First-principles data

Within GLLB-SC, triclinic BaPb<sub>2</sub>As<sub>2</sub>O<sub>8</sub> [P1] (-2% biaxial strain in the (010) plane) is found to have a theoretical electronic band gap of 5.5 eV.

orthorhombic GaAlNAs [Pmm2] was studied in LAK, where its theoretical electronic band gap equals 0.0 eV.

SrAg4PbO4 [C2] (-3% biaxial strain in the (010) plane) was studied in HSE06, where its theoretical electronic band gap equals 2.8 eV.

tetragonal BiFeO<sub>3</sub> [P4mm] (+3% biaxial strain in the (001) plane) was studied in rev-vdW-DF2, where its theoretical electronic band gap equals 0.5 eV.

Within HSEsol, monoclinic SnSi<sub>2</sub>O<sub>6</sub> [C2] (+2.4% biaxial strain in the (010) plane) is found to have a theoretical electronic band gap of 4.9 eV.

Within PBEsol, Ti3HfCN3 [R3m] (+3% biaxial strain in the (0001) plane) is found to have a theoretical electronic band gap of 0.0 eV.

Within GW (G₀W₀@PBE), trigonal In<sub>2</sub>AlP<sub>2</sub>As [P3m1] (on the lattice of Ga2AlP2As) is found to have a theoretical electronic band gap of 1.3 eV.

Experiment gives ScN (Fm-3m) a band gap of 0.9 eV. h-ScN was studied in r2SCAN0, where its theoretical electronic band gap equals 2.5 eV.

Within PBE, monoclinic LaAlTa<sub>2</sub>O<sub>8</sub> [P2] is found to have a theoretical electronic band gap of 3.6 eV.

trigonal Cu<sub>2</sub>ScAlO<sub>4</sub> [P-3m1] was studied in GW (G₀W₀@PBE), where its theoretical electronic band gap equals 3.2 eV.

Within HSEsol, monoclinic Ta<sub>2</sub>NbVO<sub>10</sub> [Pm] (-1.5% uniaxial strain along [001]) is found to have a theoretical electronic band gap of 2.9 eV.

Within PBEsol, trigonal Hg<sub>6</sub>SSe<sub>2</sub>Te<sub>3</sub> [P3m1] (+1.8% shear strain between [0001] and [1-100]) is found to have a theoretical electronic band gap of 0.0 eV.

Experiment gives BN (h-BN, P63/mmc) a band gap of 5.9 eV (approximate). Within HSE03, hexagonal BN [P-6m2] is found to have a theoretical electronic band gap of 0.0 eV.

Measurements on ZnTe (F-43m) find a band gap of 2.26 eV (298 K). hexagonal ZnTe [P6<sub>3</sub>/mmc] was studied in AM05, where its theoretical electronic band gap equals 0.0 eV.

rhombohedral RuCo<sub>2</sub>PtSi<sub>8</sub> [R3m] was studied in LDA, where its theoretical electronic band gap equals 0.0 eV.

Within vdW-DF-C09, trigonal TaVN<sub>2</sub> [P3m1] is found to have a theoretical electronic band gap of 0.0 eV.